optB88-vdW//rev-vdW-DF2 gives the reaction CoCp(CO)2* → Co(cyclo[CCHCHCHCH])(CO)2* + H* on Si-terminated CoSi2(111) precovered with 2.0 (Cp) per nm² (1.49 nm² cell) (remark: the same calculation in rev-vdW-DF2 missed its lab check on clean surfaces' barriers; the layer rearranges into a higher form than its reference, and a lower one may exist; the search may have missed a lower arrangement of the layer) an E$_{a}$ from the adsorbed reactant of 0.99 eV, an energy of the activated complex relative to the reactant in the gas phase of -0.37 eV and a ΔE$_{a}$,app (covered − clean), with gas-phase reference states of -0.01 eV. optB88-vdW//rev-vdW-DF2 gives splitting of chemisorbed CHCHNH$_{2}$ into adsorbed CHCHNH and a hydrogen adatom on Al-terminated NiAl(100) (remark: the same calculation in rev-vdW-DF2 missed its lab check) an E$_{a}$ from the adsorbed reactant of 1.22 eV. rev-vdW-DF2 gives the reaction NiCp(NO)* → Ni(Cp)* + NO* on Si-terminated NiSi2(111) precovered with 5.2 CH3 per nm² (supercell area of 1.15 nm²) (remark: this method missed its lab check on clean surfaces' barriers) an E$_{a}$ from the adsorbed reactant of 0.56 eV and an energy of the activated complex relative to the reactant in the gas phase of -0.45 eV. r2SCAN+rVV10//rev-vdW-DF2 predicts that the reaction Mo(C6H6)2* → Mo(cyclo[CCHCHCHCHCH])(C6H6)* + H* on Mo/Si-terminated tetragonal MoSi2(110) (remark: the same calculation in rev-vdW-DF2 missed its lab check) has an E$_{a}$ from the adsorbed reactant of 0.45 eV and an energy of the activated complex relative to the reactant in the gas phase of -0.53 eV. RPBE//rev-vdW-DF2 gives the reaction Si3H8* → SiH3SiH2* + SiH3* on Si-terminated PtSi(011) (axes b < a < c) precovered with 5.1 F per nm² (supercell area of 1.58 nm²) (remark: it may split as it lands; the barrier may be too high, as the path starts above the reactants' lowest state; the surface itself rearranges; the layer rearranges into a higher form than its reference, and a lower one may exist; the reactant is unbound in this method, so this means little) an E$_{a}$ from the adsorbed reactant of 3.52 eV. rev-vdW-DF2 predicts that the reaction TiI4* → TiI3* + I* on Al-terminated γ-TiAl(110) precovered with 8.8 H per nm² (supercell area of 1.37 nm²) (remark: this method missed its lab check on clean surfaces' barriers; DFT didn't follow the whole path) has an E$_{a}$ from the adsorbed reactant of 0.21 eV and an energy of the activated complex relative to the reactant in the gas phase of -2.41 eV. RPBE//rev-vdW-DF2 gives the dissociation step *CHCHCCO → *CHCHC + *CO on the (100) facet of Rh an E$_{a}$ from the adsorbed reactant of 0.54 eV. optB88-vdW//rev-vdW-DF2 predicts that the reaction MoHCp(CO)3* → MoCp(CO)3* + H* on Mo(110) precovered with 1.7 (Cp) per nm² (supercell area of 1.75 nm²) (remark: the same calculation in rev-vdW-DF2 missed its lab check on clean surfaces' barriers; an adsorbed state may be short-lived; it may split as it lands) has an E$_{a}$ from the adsorbed reactant of 0.00 eV. optB88-vdW//rev-vdW-DF2 gives the reaction tmm* → CH2C(CH)CH2* + H* on Al-terminated Ni2Al3(10-11) (tmm: trimethylenemethane) (remark: the same calculation in rev-vdW-DF2 missed its lab check) an E$_{a}$ from the adsorbed reactant of 1.94 eV. r2SCAN+rVV10//rev-vdW-DF2 predicts that the formation of 2 N* from surface-bound N$_{2}$ on the (10$\bar{1}$5) facet of Ru with NH already adsorbed at an areal density of 8.9 nm⁻² (supercell area of 1.35 nm²) (remark: the same calculation in rev-vdW-DF2 missed its lab check on clean surfaces' barriers; the barrier may be too high, as the path starts above the reactants' lowest state) has an E$_{a}$ from the adsorbed reactant of 1.00 eV, an energy of the activated complex relative to the reactant in the gas phase of 0.72 eV and a ΔE$_{a}$,app (covered − clean), with gas-phase reference states of 1.31 eV. r2SCAN+rVV10//rev-vdW-DF2 predicts that the reaction SiCl4* → SiCl3* + Cl* on Si-terminated Mo3Si(110) precovered with 3.7 PF3 per nm² (1.35 nm² cell) (remark: the same calculation in rev-vdW-DF2 missed its lab check on clean surfaces' barriers; a lower path may have been missed; DFT didn't follow the whole path) has an E$_{a}$ from the adsorbed reactant of 0.91 eV and an energy of the activated complex relative to the reactant in the gas phase of 0.33 eV. optB88-vdW//rev-vdW-DF2 gives the dissociation of adsorbed SiICH₃ into adsorbed SiCH₃ and I on the Si/Ti-terminated Ti₅Si₃(0001) surface (remark: the same calculation in rev-vdW-DF2 missed its lab check; the program warned about an electronic state; the saddle is mainly another motion than the bond's breaking) an E$_{a}$ from the adsorbed reactant of 0.66 eV. optB88-vdW//rev-vdW-DF2 gives cleavage of Si$_{3}$H$_{8}$* into SiH$_{3}$SiH$_{2}$SiH$_{2}$* and H* on NiSi(111) with Ni/Si termination and 1.9 preadsorbed EtCp per nm² (supercell area of 1.54 nm²) (remark: the same calculation in rev-vdW-DF2 missed its lab check on clean surfaces' barriers; a lower path, on which other bonds change too, may exist) an E$_{a}$ from the adsorbed reactant of 0.74 eV, a reverse activation barrier from the separately adsorbed products of 2.11 eV and an energy of the activated complex relative to the reactant in the gas phase of 0.11 eV. rev-vdW-DF2 predicts that the surface step SiH$_{3}$N(CH$_{3}$)$_{2}$* → N(CH$_{3}$)$_{2}$* + SiH$_{3}$* on Si-terminated C54-TiSi$_{2}$(111) with a preadsorbed F coverage of 13.2 nm⁻² (supercell area of 1.36 nm²) (remark: this method missed its lab check on clean surfaces' barriers; the surface itself rearranges; the layer rearranges into a lower form than its reference; it may split as it lands; the layer has a lower arrangement that the search missed; the barrier may be too high, as the path starts above the reactants' lowest state; counts from the reactant's rearranged layer; the top may be too high, as its layer is in a higher form than the reactant's; the search may have missed a lower arrangement of the layer; may include a further rebuilding of the surface; the layer is metastable) has an E$_{a}$ from the adsorbed reactant of 1.77 eV. rev-vdW-DF2 predicts that the reaction Hf(cyclo[CCHCHCHCH])(NH)Cl* → Hf(NH)Cl* + cyclo[CCHCHCHCH]* on Hf/N-terminated HfN(100) (remark: this method missed its lab check; the saddle has no imaginary mode on a rigid slab; a much lower path may exist; DFT didn't follow the whole path) has an E$_{a}$ from the adsorbed reactant of 2.44 eV. r2SCAN+rVV10//rev-vdW-DF2 predicts that the reaction Al(CH3CH(CH2)CH3)Cl* → Al(CH3CH(CH2)CH3)* + Cl* on Al/Cu-terminated η2-CuAl(001) (axes b < c < a) (remark: the same calculation in rev-vdW-DF2 missed its lab check) has an E$_{a}$ from the adsorbed reactant of 0.68 eV. optB88-vdW//rev-vdW-DF2 predicts that the reaction COH* → CO* + H* on Ir(100) (remark: the same calculation in rev-vdW-DF2 missed its lab check) has an E$_{a}$ from the adsorbed reactant of 0.81 eV. rev-vdW-DF2 gives the reaction Al(N(CH3)2)Cl* → AlCl* + N(CH3)2* on Al/Cu-terminated θ-CuAl2(101) (remark: this method missed its lab check) an E$_{a}$ from the adsorbed reactant of 0.71 eV. RPBE//rev-vdW-DF2 predicts that the reaction Pt(CH3)(Cp)* → Pt(Cp)* + CH3* on Pt(111) (remark: an adsorbate's ring lies on the surface, and has nearly left its metal) has an E$_{a}$ from the adsorbed reactant of 0.78 eV. RPBE//rev-vdW-DF2 predicts that HCO* → CO* + H* on Al/Ru-terminated RuAl(110) has an E$_{a}$ from the adsorbed reactant of 0.44 eV. RPBE//rev-vdW-DF2 gives the reaction AlH3(N(CH3)3)* → AlH2(N(CH3)3)* + H* on Al/Rh-terminated RhAl(110) precovered with 5.9 Cl per nm² (supercell area of 1.01 nm²) (remark: the layer rearranges into a higher form than its reference, and a lower one may exist) an E$_{a}$ from the adsorbed reactant of 0.11 eV, an energy of the activated complex relative to the reactant in the gas phase of -1.49 eV and a ΔE$_{a}$,app (covered − clean), with gas-phase reference states of 0.68 eV. optB88-vdW//rev-vdW-DF2 predicts that SiH$_{4}$(ads) → SiH$_{3}$(ads) + H(ads) on WSi$_{2}$(112) (tetragonal, Si termination, F precoverage 16.9 nm⁻²) (supercell area of 1.24 nm²) (remark: the same calculation in rev-vdW-DF2 missed its lab check on clean surfaces' barriers; the surface itself rearranges; the layer has a lower arrangement that the search missed; the layer rearranges into a higher form than its reference, and a lower one may exist; may include a further rebuilding of the surface) has an E$_{a}$ from the adsorbed reactant of 1.80 eV. optB88-vdW//rev-vdW-DF2 predicts that Ti–Cl bond cleavage in TiCl* on Al-terminated Al$_{3}$Ti(110) precovered to 10.7 C per nm² (supercell area of 1.4 nm²) (remark: the same calculation in rev-vdW-DF2 missed its lab check on clean surfaces' barriers; the surface itself rearranges; an adsorbed state may be short-lived; the layer has a lower arrangement that the search missed; may include a further rebuilding of the surface) has an E$_{a}$ from the adsorbed reactant of 0.26 eV. optB88-vdW//rev-vdW-DF2 gives the reaction Rh(CH2CHCH2)(CO)2* → Rh(CO)2* + CH2CHCH2* on Si-terminated MnP-type RhSi(011) (axes b < a < c) precovered with 7.6 CH3 per nm² (1.58 nm² cell) (remark: the same calculation in rev-vdW-DF2 missed its lab check on clean surfaces' barriers; the layer rearranges into a higher form than its reference, and a lower one may exist; the saddle has no imaginary mode on a rigid slab; the search may have missed a lower arrangement of the layer) an E$_{a}$ from the adsorbed reactant of 0.23 eV. optB88-vdW//rev-vdW-DF2 predicts that dissociation of adsorbed cyclo[C(CH$_{3}$)(SiI$_{2}$)CHCHCHCH] into adsorbed MeCp and adsorbed SiI$_{2}$ on Si-terminated ZrSi$_{2}$(021), with axes c < a < b (remark: the same calculation in rev-vdW-DF2 missed its lab check) has an E$_{a}$ from the adsorbed reactant of 0.25 eV.